{"compound": "HfZr", "space_group": "P-6m2", "system": "(20-23) surface", "method": "DFT (r2SCAN)", "surface energy [J/m²]": 1.95}
{"compound": "(001) AlNaO8Ti3 surface", "space_group": "Cm, no. 8", "method": "DFT (r2SCAN)", "surface energy [J/m²]": 0.80}
{"compound": "(021) Ge3Pd5Sc2 surface", "space_group": "Cmc21, no. 36", "method": "DFT (r2SCAN)", "surface energy [J/m²]": 1.39}
{"compound": "(10-10) As4Rh6Sr surface", "space_group": "P-6m2, no. 187", "method": "DFT (r2SCAN)", "surface energy [J/m²]": 1.31}
{"compound": "(100) ordered Cd0.2Zn0.8S surface", "space_group": "I-4, no. 82", "method": "DFT (r2SCAN)", "surface energy [J/m²]": 0.70}
{"compound": "Li2BeGeO4", "space_group": "I-4", "system": "(101) surface", "method": "DFT (r2SCAN)", "remark": "may be polar", "surface energy [J/m²]": 1.37}
{"compound": "(112) N2Zr5 surface", "space_group": "C2/c, no. 15", "method": "r2SCAN+rVV10", "surface energy [J/m²]": 2.10}
{"compound": "(30-31) Ni3Ru3Ta2 surface", "space_group": "P-6m2, no. 187", "method": "DFT (r2SCAN)", "surface energy [J/m²]": 2.70}
{"compound": "K4MgF6", "space_group": "R-3c", "system": "(11-20) surface", "method": "r2SCAN+rVV10", "surface energy [J/m²]": 0.41}
{"compound": "KPbVO4", "space_group": "Pnma", "system": "(100) surface", "method": "DFT (r2SCAN)", "surface energy [J/m²]": 0.31}
{"compound": "Hg2SeS", "space_group": "P3m1", "system": "(10-13) surface", "method": "r2SCAN+rVV10", "remark": "perhaps lowered by a distortion", "surface energy [J/m²]": 0.38}
{"compound": "(30-32) hexagonal GePd2 surface", "method": "DFT (r2SCAN)", "surface energy [J/m²]": 1.33}
{"compound": "NaGaP", "space_group": "C2/m", "system": "(001) surface", "method": "r2SCAN+rVV10", "surface energy [J/m²]": 0.36}
{"compound": "(102) Ga3Ta5 surface", "space_group": "I4/mcm, no. 140", "method": "DFT (r2SCAN)", "surface energy [J/m²]": 2.54}
{"compound": "(100) CeIn6Zr surface", "space_group": "P4/mmm, no. 123", "method": "DFT (PBEsol)", "surface energy [J/m²]": 1.01}
{"compound": "(0001) Mo3O8Zn2 surface", "space_group": "P63mc, no. 186", "method": "r2SCAN+U", "remark": "may be polar", "surface energy [J/m²]": 1.05}